Crystal & Functional & Remark & Result \\
\hline
CsBr(110) on Si(110), fit 2 & r2SCAN+rVV10 & - & separation work 0.378 J/m2; smallest cross-interface atomic separation 2.38 Å; interface dipole potential -1.93 eV \\
K2Se(110) on Ga2AsP(112) [zincblende (110)], fit 4 & r2SCAN+rVV10 & - & separation work 0.449 J/m2; smallest cross-interface atomic separation 2.45 Å; interface dipole potential -1.94 eV \\
Ag2BaGeS4(001) on CaSe(100) & r2SCAN+rVV10 & - & separation work 0.413 J/m2; smallest cross-interface atomic separation 2.75 Å; interface dipole potential 0.676 eV \\
Nb2B3(010) on hexagonal CdSe(11-20) & r2SCAN+rVV10 & this method failed a lab check: work of separation & separation work 1.96 J/m2 \\
Mg(10-11) on Mo2N(001) & r2SCAN+rVV10 & - & separation work 2.54 J/m2; smallest cross-interface atomic separation 2.14 Å; junction contact potential 0.120 eV \\
Ti(10-11) on ScSe(100) & r2SCAN+rVV10 & - & separation work 2.30 J/m2; smallest cross-interface atomic separation 2.59 Å; junction contact potential 1.17 eV \\
Fm-3m Ag(100) on P42/mnm CrO2(100) & r2SCAN+rVV10 & - & separation work 1.52 J/m2; smallest cross-interface atomic separation 2.13 Å; junction contact potential -2.20 eV \\
CaO(100) on SnSe(010) (Cmcm) & r2SCAN+rVV10 & - & separation work 0.474 J/m2; smallest cross-interface atomic separation 2.18 Å; interface dipole potential -1.30 eV \\
Pnma MoO3(100) on F-43m InAs(100) & r2SCAN+rVV10 & - & separation work 0.404 J/m2; smallest cross-interface atomic separation 2.26 Å; interface dipole potential 2.04 eV \\
Fm-3m KCl(100) on Fddd Sc2S3(001) & r2SCAN+rVV10 & - & separation work 0.467 J/m2; smallest cross-interface atomic separation 2.59 Å; interface dipole potential -1.19 eV \\
Os(0001) on LaScO3(100) (orthorhombic perovskite structure) & r2SCAN+rVV10 & this method failed a lab check: a work of adhesion's change between two substrates & ideal work of separation (W_sep) 1.69 J/m2; work of adhesion (capped at twice the metal surface energy) 1.69 J/m2; Young's contact angle 122 ° \\
MgSb2O6(001) on CsAuCl3(001) & r2SCAN+rVV10 & - & separation work 0.247 J/m2; smallest cross-interface atomic separation 2.70 Å; interface dipole potential 0.669 eV \\
NdCd(110) on V3Si(110) & r2SCAN+rVV10 & - & separation work 2.75 J/m2; smallest cross-interface atomic separation 2.66 Å; junction contact potential -0.386 eV \\
Ca3SnO(110) on GaSb(110) & r2SCAN+rVV10 & - & separation work 0.975 J/m2; smallest cross-interface atomic separation 2.56 Å; interface dipole potential -2.10 eV \\
TiB(001) on Al(100), fit 2 & r2SCAN+rVV10 & - & separation work 3.32 J/m2; smallest cross-interface atomic separation 2.19 Å; junction contact potential -0.684 eV \\
NiGe(011) on NbB2(11-20) & r2SCAN+rVV10 & - & separation work 3.01 J/m2; smallest cross-interface atomic separation 2.13 Å; junction contact potential 0.0218 eV \\
AgInTe2(001) on TiO2(100) (P42/mnm) & r2SCAN+rVV10 & - & separation work 0.228 J/m2; smallest cross-interface atomic separation 2.12 Å; interface dipole potential -0.562 eV \\
Pt(100) on SrCaSn(100), fit 3 & r2SCAN+rVV10 & this method failed a lab check: work of separation & separation work 2.81 J/m2 \\
NbAs(103) on BeTe(110) & r2SCAN+rVV10 & this method failed a lab check: work of separation & separation work 0.413 J/m2 \\
AlGaN2(010) [wurtzite (10-10)] on CaMg2N2(0001) & r2SCAN+rVV10 & - & separation work 1.63 J/m2; smallest cross-interface atomic separation 1.98 Å; interface dipole potential 1.88 eV \\
Sb(0001) on LaScO3(100) (orthorhombic perovskite structure) & r2SCAN+rVV10 & this method failed a lab check: a work of adhesion's change between two substrates & ideal work of separation (W_sep) 0.410 J/m2; work of adhesion (capped at twice the metal surface energy) 0.410 J/m2 \\
XeF4(10-2) on cubic GaN(110) & r2SCAN+rVV10 & - & separation work 2.31 J/m2; smallest cross-interface atomic separation 1.47 Å; interface dipole potential 2.12 eV \\
TaSi2(0001) on Hf3AlN(001) & r2SCAN+rVV10 & - & separation work 3.63 J/m2; smallest cross-interface atomic separation 2.52 Å; junction contact potential 0.516 eV \\
Cu2GeTe3(010) on KH(100) & r2SCAN+rVV10 & this method failed a lab check: work of separation & separation work 0.335 J/m2 \\